Calculated properties

Q: What does HSE give for 6.25% Ce-substituted monoclinic HfO2, P21/c, with dopant layers occupying successive neighbouring cation planes perpendicular to c of the polar phase (unstrained Hf30Ce2O64 supercell) (remark: not checked against measurements)?
A: The calculated band gap E_g (counting any defect levels) is 4.11 eV.

Q: What does HSE06 on r2SCAN+rVV10 geometries give for α-PbO2-type TiO2 with 1 Al for Ti and 1 Cl for O in 16 formula units (lowest arrangement found, stress-free, space group P1) (remark: not checked against measurements; the α-PbO2-type cell's phonons weren't tested)?
A: The calculated band gap E_g is 4.14 eV.

Task: estimate the HSE06 on r2SCAN+rVV10 geometries result for calcium-doped tetragonal HfO2 (space group P42/nmc) with Ca on 3.12% of its cation sites and compensating vacancies on 1.56% of its O sites (in-plane cell vectors of the polar phase's (111) plane scaled by -3% biaxial strain, own orientation of lowest energy, one special quasi-random Hf31CaO63 cell) (remark: not checked against measurements; the tetragonal cell is distorted, and is tetragonal only on average).
Answer: calculated band gap E_g (counting any defect levels) 5.55 eV

Q: What does HSE06 on r2SCAN+rVV10 geometries give for parallel bilayer GaS with AbbA BccB stacking (stacking notation starts at the bottom, capitals mark anions) (remark: not checked against measurements)?
A: The calculated band gap E_g is 2.86 eV.

Task: estimate the HSE06 on r2SCAN+rVV10 geometries result for the anatase polymorph of TiO2 with 1 O-site vacancy and substitution of 2 Ti by Dy per 12 formula units (energetically preferred among sampled configurations, mechanically free, P1 structure) (remark: not checked against measurements; the anatase cell is partly reconstructed; 4f levels left out).
Answer: calculated band gap E_g 4.23 eV

Task: estimate the HSE06 on r2SCAN+rVV10 geometries result for w-ZnO ((0001) film, -1% biaxial strain, lowest-barrier unconstrained switching path found, 48 f.u.).
Answer: calculated band gap E_g (at the transition state) 2.56 eV

Q: What does HSE06 on r2SCAN+rVV10 geometries give for polar orthorhombic (Pca21) Hf0.5Zr0.5O2 ((001) film, -1% biaxial strain, one Hf16Zr16O64 SQS) (remark: not checked against measurements)?
A: The calculated band gap E_g is 5.74 eV.

Q: What does rev-vdW-DF2 with spin-orbit coupling give for an antiparallel SnS2/GaS heterobilayer with AbbA CbA stacking (SnS2 on top) (bottom-up stacking notation, uppercase anions, strained into a commensurate 1×1 cell) (remark: not checked against measurements)?
A: The calculated band gap E_g is 0.93 eV.

Q: What does HSE06 on r2SCAN+rVV10 geometries give for wurtzite Al0.75Sc0.25N with 8.33% B on the cation sublattice ((0001) film, equibiaxial strain 0%, one SQS realization (Al32Sc12B4N48), lowest unconstrained path found for polarization switching in 48 f.u.)?
A: The calculated band gap E_g (at the transition state) is 3.82 eV.

Q: What does r2SCAN+rVV10 give for the 180° domain boundary on (31-40) in wurtzite SiC (an IDB* broken by a kink at every 3.5 cells, which steps forward by shifting these kinks along) (remark: not checked against measurements; small changes of the gap are unreliable)?
A: The calculated band gap E_g (of a single domain, on the supercell's k-mesh) is 2.69 eV, the calculated band gap E_g (with the walls, on the supercell's k-mesh) is 2.74 eV, the E_VBM − E_VBM(single domain) is 0.02 eV and the ΔE_CBM (vs. single domain) is 0.06 eV.

Task: estimate the r²SCAN result for 6.25% Si-substituted monoclinic HfO2, P21/c, with dopant layers occupying successive neighbouring cation planes perpendicular to c of the polar phase (unstrained Hf30Si2O64 supercell) (remark: not checked against measurements).
Answer: calculated band gap E_g (counting any defect levels) 4.68 eV

Q: What does HSE06 on r2SCAN+rVV10 geometries give for the 180° domain wall on (31-40) in wurtzite CuI (an IDB* with a kink every 3½ cells, whose step moves those kinks, at -3% biaxial strain across the polar axis) (remark: not checked against measurements; small changes of the gap are unreliable)?
A: The calculated band gap E_g (of a single domain, on the supercell's k-mesh) is 2.61 eV, the calculated band gap E_g (with the walls, on the supercell's k-mesh) is 2.54 eV, the E_VBM − E_VBM(single domain) is -0.04 eV and the ΔE_CBM (vs. single domain) is -0.11 eV.

Q: What does HSE06 on r2SCAN+rVV10 geometries give for monoclinic (P21/c) HfO2 with Al on 6.25% of the cation sites and compensating vacancies on 1.56% of the O sites, with the dopants filling adjacent cation planes in turn, normal to the polar phase's b axis (stress-free, Hf30Al2O63 cell) (remark: not checked against measurements)?
A: The calculated band gap E_g (counting any defect levels) is 5.45 eV.

Task: estimate the HSE06 on r2SCAN+rVV10 geometries result for wurtzite Ga0.75Sc0.25N with 12.5% La on the cation sublattice (zero stress, one Ga30Sc12La6N48 SQS supercell, coherent switching path through the planar layered-hexagonal structure).
Answer: calculated band gap E_g (at the transition state) 2.34 eV

Task: estimate the LDA result for Pbca HfO2 doped with 3.12% Sn on the cation sublattice plus 3.12% uncompensated vacancies on the O sublattice (unstressed, disorder represented by a single Hf31SnO62 quasirandom cell) (remark: not checked against measurements).
Answer: calculated band gap E_g (counting any defect levels) 1.54 eV

Task: estimate the DD-PBE0 on r2SCAN+rVV10 geometries result for Ca-doped SrTiO3 perovskite (4 Ca replacing Sr per 8 f.u.) (single SQS, (110) film coherently strained to SrRuO3, space group P1) (remark: not checked against measurements; functionals give different space groups; for one orientation of the dopants).
Answer: calculated band gap E_g 3.61 eV

Q: What does LDA give for tetragonal (P42/nmc) Hf0.5Zr0.5O2 co-doped with 12.5 at.% Y and 12.5 at.% Ta (cation basis) (unstressed, disorder represented by a single Hf12Zr12Y4Ta4O64 quasirandom cell) (remark: not checked against measurements)?
A: The calculated band gap E_g (counting any defect levels) is 3.75 eV.

Q: What does HSE06 on r2SCAN+rVV10 geometries give for anatase TiO2 with 2 Al for Ti and 2 interstitial H in 8 formula units (lowest arrangement found, stress-free, space group P21) (remark: not checked against measurements)?
A: The calculated band gap E_g is 3.77 eV.

Q: What does HSE06 on r2SCAN+rVV10 geometries give for magnesium-doped Hf0.5Zr0.5O2, monoclinic P21/c polymorph, 6.25% cation-site substitution, 3.12% of O sites vacant as compensation (in-plane cell vectors of the polar phase's (111) plane scaled by 0% biaxial strain, own orientation of lowest energy, one special quasi-random Hf15Zr15Mg2O62 cell) (remark: not checked against measurements; the monoclinic phase is strongly distorted)?
A: The calculated band gap E_g (counting any defect levels) is 5.51 eV.

Task: estimate the LDA result for yttrium-doped Hf0.25Zr0.75O2, monoclinic P21/c polymorph, 12.5% cation-site substitution, 3.12% of O sites vacant as compensation (unstressed, disorder represented by a single Zr21Hf7Y4O62 quasirandom cell) (remark: not checked against measurements).
Answer: calculated band gap E_g (counting any defect levels) 3.54 eV

Q: What does LDA give for TiO2 with a rutile-type crystal structure ((110) film at +2% biaxial strain, space group Ima2) (remark: not checked against measurements)?
A: The calculated band gap E_g is 1.87 eV.

Q: What does GGA-PBEsol give for zinc blende Al0.67Sc0.33N with compensating cation and N vacancies on 2.08% and 2.08% of their respective sites (unstressed, disorder represented by a single Al31Sc16N47 quasirandom cell) (remark: the same calculation in HSE06 missed its lab check)?
A: The calculated band gap E_g (counting any defect levels) is 0.66 eV.

Q: What does DD-PBE0 on r2SCAN+rVV10 geometries give for Al-doped rutile TiO2 with 1 Al replacing Ti and 1 interstitial H per 8 formula units (most stable candidate in the search, (110) layer of P1 symmetry locked in plane to the RuO2 lattice) (remark: not checked against measurements)?
A: The calculated band gap E_g is 3.52 eV.

Q: What does r²SCAN give for wurtzite AlN with 41.7% Er on the cation sublattice (unstressed, disorder represented by a single Al28Er20N48 quasirandom cell) (remark: the same calculation in HSE06 missed its lab check; 4f levels left out)?
A: The calculated band gap E_g (counting any defect levels) is 3.07 eV.

Q: What does HSE06 on r2SCAN+rVV10 geometries give for rutile-phase TiO2 with 5 substitutional Hf on the Ti sublattice per 8-formula-unit supercell (one quasi-random cell, stress-free, space group Imm2) (remark: not checked against measurements)?
A: The calculated band gap E_g is 4.24 eV.

Q: What does HSE06 on r2SCAN+rVV10 geometries give for TiO2 (anatase, 8 f.u. cell, 4 Te in place of Ti) (one SQS realization, zero-stress geometry, s.g. P1) (remark: not checked against measurements; the anatase cell is partly reconstructed; functionals give different forms of the anatase cell)?
A: The calculated band gap E_g is 3.83 eV.

Task: estimate the DD-PBE0 on r2SCAN+rVV10 geometries result for rutile TiO2 with 1 Sc for Ti and 1 Ta for Ti in 16 formula units (lowest arrangement found, stress-free, space group Fmm2) (remark: not checked against measurements; its symmetry isn't settled).
Answer: calculated band gap E_g 3.09 eV

Task: estimate the r²SCAN result for wurtzite AlN with B on 4.17% of the cation sites ((0001) film at -2% biaxial strain, one quasi-random Al46B2N48 cell) (remark: the same calculation in HSE06 missed its lab check).
Answer: calculated band gap E_g (counting any defect levels) 5.27 eV

Q: What does HSE06 on r2SCAN+rVV10 geometries give for Ce-doped tetragonal Hf0.5Zr0.5O2 (P42/nmc) with 18.8% of the cation sites substituted (unstressed, disorder represented by a single Hf13Zr13Ce6O64 quasirandom cell) (remark: not checked against measurements; the tetragonal cell is distorted, and is tetragonal only on average)?
A: The calculated band gap E_g (counting any defect levels) is 3.81 eV.

Task: estimate the HSE06 on r2SCAN+rVV10 geometries result for polar Pca2₁ ZrO2 containing Sc on 6.25% of cation sites together with compensating O-site vacancies on 1.56% of O sites (in-plane cell vectors of the polar phase's (111) plane scaled by +1% biaxial strain, own orientation of lowest energy, one special quasi-random Zr30Sc2O63 cell) (remark: not checked against measurements).
Answer: calculated band gap E_g (counting any defect levels) 4.96 eV

Q: What does r2SCAN+rVV10 give for zinc blende Al0.83Sc0.17N with Gd on 12.5% of the cation sites (stress-free, one quasi-random Al34Sc8Gd6N48 cell) (remark: the same calculation in HSE06 missed its lab check; 4f levels left out)?
A: The calculated band gap E_g (counting any defect levels) is 3.14 eV.

Task: estimate the LDA result for wurtzite AlN with 33.3% Gd on the cation sublattice ((0001) film, -3% biaxial strain, one Al32Gd16N48 SQS) (remark: the same calculation in HSE06 missed its lab check; 4f levels left out).
Answer: calculated band gap E_g (counting any defect levels) 2.67 eV